Calculated properties

La2NiZrS5 (Cmc21) by DFT (r2SCAN) => plasma frequency 0.37 eV, Fermi-surface rms average of v_F 1.54 ×10⁵ m/s, ρ_0 × λ 611 ×10⁻¹⁶ Ω m², lowest Drude plasma frequency 0.29 eV, maximum plasma frequency 0.47 eV, resistivity–mean free path product along the best axis 409 ×10⁻¹⁶ Ω m²
Rb2LaNb2O7 (Cmcm) by DFT (r2SCAN) => plasma frequency 2.37 eV, Fermi-surface rms average of v_F 5.66 ×10⁵ m/s, ρ_0 × λ 49.3 ×10⁻¹⁶ Ω m², lowest Drude plasma frequency 0.05 eV, maximum plasma frequency 2.94 eV, resistivity–mean free path product along the best axis 32.1 ×10⁻¹⁶ Ω m²
Ti4AlAsN2 (P-6m2) by DFT (r2SCAN) => plasma frequency 2.90 eV, Fermi-surface rms average of v_F 2.99 ×10⁵ m/s, ρ_0 × λ 19.9 ×10⁻¹⁶ Ω m², lowest Drude plasma frequency 2.60 eV, maximum plasma frequency 3.04 eV, resistivity–mean free path product along the best axis 17.9 ×10⁻¹⁶ Ω m²
Y3Ag2Au (P4/mmm) by DFT (r2SCAN) => plasma frequency 4.97 eV, Fermi-surface rms average of v_F 6.43 ×10⁵ m/s, ρ_0 × λ 13.1 ×10⁻¹⁶ Ω m², lowest Drude plasma frequency 4.75 eV, maximum plasma frequency 5.08 eV, resistivity–mean free path product along the best axis 12.4 ×10⁻¹⁶ Ω m²
Pd5GeAs (P4/mmm) by DFT (r2SCAN) => plasma frequency 4.07 eV, Fermi-surface rms average of v_F 4.97 ×10⁵ m/s, ρ_0 × λ 15.7 ×10⁻¹⁶ Ω m², lowest Drude plasma frequency 3.94 eV, maximum plasma frequency 4.32 eV, resistivity–mean free path product along the best axis 15.6 ×10⁻¹⁶ Ω m²
Zr3Pt2 (P4/mbm) by DFT (r2SCAN) => plasma frequency 2.87 eV, Fermi-surface rms average of v_F 2.52 ×10⁵ m/s, ρ_0 × λ 16.5 ×10⁻¹⁶ Ω m², lowest Drude plasma frequency 2.26 eV, maximum plasma frequency 3.81 eV, resistivity–mean free path product along the best axis 9.92 ×10⁻¹⁶ Ω m²
Sr3Ni4Ge4 (I-43m) by DFT (r2SCAN) => plasma frequency 2.52 eV, Fermi-surface rms average of v_F 3.72 ×10⁵ m/s, ρ_0 × λ 33.4 ×10⁻¹⁶ Ω m², spin polarization of the current 95 %
FeRh5Ir2 (I4/mmm) by DFT (r2SCAN) => plasma frequency 4.15 eV, Fermi-surface rms average of v_F 3.13 ×10⁵ m/s, ρ_0 × λ 9.99 ×10⁻¹⁶ Ω m², lowest Drude plasma frequency 3.95 eV, maximum plasma frequency 4.24 eV, resistivity–mean free path product along the best axis 9.78 ×10⁻¹⁶ Ω m²